1. PdHF6 in C2/m, (001) in-plane biaxial strain of +0.75%: rev-vdW-DF2 calculated band gap 0.00 eV
2. GeSb2SeTe3 in Pm: DFT-LDA (remark: doubtful: the gap is so narrow that the bands may be crossed or inverted) calculated band gap 0.13 eV
3. YCo in P63/mmc, on the lattice of YRu: HSE calculated band gap 0.00 eV
4. tetragonal rutile vanadium dioxide, ↑↓↑↓ spin order: GGA-PBEsol calculated band gap 0.00 eV [experimental value: VO2 (P21/c): band gap 0.7 eV (300 K)]
5. Pb3Sn3S4Se2 in P3m1, -3% uniaxial strain along [11-20]: GGA-PBEsol calculated band gap 0.00 eV
6. Cd2Hg2ZnTe5 in I-4m2: HSE calculated band gap 0.93 eV
7. AgFeSnSe4 in Imma, (001) in-plane biaxial strain of -1%: HSE (remark: doubtful) calculated band gap 0.35 eV
8. 2H-YCuO2 in P63/mmc, -4.5% (0001) biaxial strain, out-of-plane dimension fixed: mBJ calculated band gap 2.86 eV [experimental value: unstrained YCuO2 (phase not stated): optical gap 3.5 eV]
9. MgPb3S2SeTe in I4mm: r2SCAN0 calculated band gap 2.16 eV
10. TaNi2 in Fd-3m: HSE calculated band gap 0.00 eV
11. Ag6AsPO8 in R3: HSE (remark: doubtful) calculated band gap 1.51 eV
12. Sr4PBiS in I4mm, at 3 GPa: PBEsol+D3(BJ) calculated band gap 0.57 eV
13. AuAlSTe in I212121: HSE calculated band gap 1.14 eV
14. Sr2CoAuIn4 in Amm2: HISS calculated band gap 0.00 eV
15. stannite-type Cu2HgGeS4: HSE calculated band gap 1.18 eV [experimental value: Cu2HgGeS4 (high-temperature orthorhombic, Pmn21): band gap 1.6 eV]
16. Au3Ag4Ni2In3 in P3m1: r²SCAN calculated band gap 0.00 eV